Simulation summary

Compound  Case  Functional  Remark  Reactant adsorption energy before reaction (negative means binding) [eV]  Energy of reaction between the separated reactants and the separated products [eV]  Energy change from the separated reactants to the products as adsorbed, desorption not included [eV]  Product desorption energy [eV]
F-terminated wurtzite ZnO(10-10) with 11.9 F/nm²  ligand transfer F* + SiCl2(CH3)2 → Cl* + SiFCl(CH3)2, which hands Cl to a top Zn atom (originally bonded to 4 F and 1 O), periodic surface cell, 1.34 nm² in area  rev-vdW-DF2//r2SCAN+rVV10  not checked against measurements; the surface is metastable, as it has a lower form  -0.48  -0.95  -1.31  0.36